Pd4S0.5Se0.5 in P-42_1c, random solid solution | r²SCAN | mean nearest-neighbor Pd–S bond distance: 2.42 Å | mean nearest-neighbor Pd–Se bond distance: 2.49 Å